Computed values

crystal & space group & theory & result \\
\hline
In$_2$IrZr & Cmcm & r²SCAN & mean Bader basin volume (Zr) 15.9 Å³; mean Bader basin volume (Ir) 24.2 Å³; mean Bader basin volume (In) 20.8 Å³ \\
Pd$_2$CoTi$_3$ & P4/mmm & r²SCAN & mean Bader basin volume (Ti) 10.4 Å³; mean Bader basin volume (Co) 16.6 Å³; mean Bader basin volume (Pd) 20.7 Å³ \\
PtPd$_2$Sb & F-43m & r²SCAN & mean Bader basin volume (Pd) 15.4 Å³; mean Bader basin volume (Pt) 18.2 Å³; mean Bader basin volume (Sb) 16.7 Å³ \\
TlZnScCl6 & P-31c, no. 163 & r2SCAN+rVV10 & mean Bader basin volume (Tl) 32.8 Å³; mean Bader basin volume (Zn) 10.3 Å³; mean Bader basin volume (Sc) 9.6 Å³; mean Bader basin volume (Cl) 31.1 Å³ \\
AlI$_3$Cl$_4$ & Pmn2$_1$ & r2SCAN+rVV10 & mean Bader basin volume (Al) 4.5 Å³; mean Bader basin volume (I) 42.5 Å³; mean Bader basin volume (Cl) 34.2 Å³ \\
Cu$_5$Pd$_4$Sb & P-1 & r²SCAN & mean Bader basin volume (Pd) 15.9 Å³; mean Bader basin volume (Cu) 11.7 Å³; mean Bader basin volume (Sb) 16.7 Å³ \\
HfNi2Si3 & I4/mmm & r²SCAN & mean Bader basin volume (Hf) 13.3 Å³; mean Bader basin volume (Ni) 13.9 Å³; mean Bader basin volume (Si) 13.8 Å³ \\
PdNaIO$_6$ & P312 & r²SCAN & mean Bader basin volume (Na) 8.6 Å³; mean Bader basin volume (Pd) 11.1 Å³; mean Bader basin volume (I) 8.8 Å³; mean Bader basin volume (O) 14.7 Å³ \\
Zn$_2$Au$_4$CuSr & R-3m & r²SCAN & mean Bader basin volume (Sr) 19.5 Å³; mean Bader basin volume (Cu) 11.0 Å³; mean Bader basin volume (Au) 24.1 Å³; mean Bader basin volume (Zn) 13.4 Å³ \\
InRuLa$_3$ & P2$_1$/m & r²SCAN & mean Bader basin volume (La) 27.9 Å³; mean Bader basin volume (Ru) 27.3 Å³; mean Bader basin volume (In) 40.5 Å³ \\
Fr2PaCl6 & P-3m1 & r2SCAN+rVV10 & mean Bader basin volume (Fr) 41.3 Å³; mean Bader basin volume (Pa) 19.4 Å³; mean Bader basin volume (Cl) 32.8 Å³ \\
ZrSc$_3$C$_2$Se$_2$ & P3m1 & r²SCAN & mean Bader basin volume (Sc) 10.1 Å³; mean Bader basin volume (Zr) 12.9 Å³; mean Bader basin volume (C) 18.1 Å³; mean Bader basin volume (Se) 25.8 Å³ \\
monazite lanthanum chromate(V) & - & r2SCAN+U & mean Bader basin volume (La) 17.8 Å³; mean Bader basin volume (Cr) 7.6 Å³; mean Bader basin volume (O) 14.2 Å³ \\
CuMnCaAs$_2$ & I-4m2 & r²SCAN & mean Bader basin volume (Ca) 14.6 Å³; mean Bader basin volume (Mn) 12.8 Å³; mean Bader basin volume (Cu) 14.3 Å³; mean Bader basin volume (As) 27.2 Å³ \\
CoMnB & Fmmm & r²SCAN & mean Bader basin volume (Mn) 9.4 Å³; mean Bader basin volume (Co) 10.0 Å³; mean Bader basin volume (B) 7.9 Å³ \\
TlBi2 & P6/mmm & r2SCAN+rVV10 & mean Bader basin volume (Tl) 28.9 Å³; mean Bader basin volume (Bi) 32.4 Å³ \\